Simulation summary

When the band of the N-C stretch of CH3 bonded to N (mixed with the N-C stretch of CH2 bonded to C and N; the higher in wavenumber of 2 such; one mode per cell) at the reacting site after the step O-H* + Hf(NEtMe)4 → O-Hf(NEtMe)3* + HNEtMe on α-cristobalite SiO2(101) with 4.9 single silanols per nm² (1.6 nm² cell) is calculated with rev-vdW-DF2 (remark: not checked against measurements; the product may have lower forms), the infrared intensity per cell for polarization perpendicular to the surface is 12 km/mol.